First-principles data

At the DFT (r2SCAN) level, an O atom (bonded to 2 Ga and 1 Zn; to 1 In, 1 Ga and 1 Zn without the defect; 2.47 Å from the defect) at an O vacancy holding one H (charge -1; as H on metal; the missing O was bonded to 1 In, 1 Ga and 1 Zn; nearest metals Zn at 1.6 Å, In at 2.0 Å, Ga at 2.5 Å, Zn at 3.1 Å and Zn at 3.5 Å) in amorphous InGaZnO4 (cooled at 270 K/ps) (remark: not checked against measurements; a learned potential made the glass; it may ionize in a larger cell; metals trap two of the electrons, and in HSE06 such forms are almost never as stable as charge +1; includes a lasting rearrangement of the glass; without the cell's charged background, about 0.2 eV higher per unit of positive charge; with the core hole its sign may differ) shows an initial-state O 1s core-level binding energy shift relative to the O average in the defect-free film of -0.42 eV and an O 1s binding energy shift without final-state effects, relative to the same atom in the absence of the defect of 0.12 eV.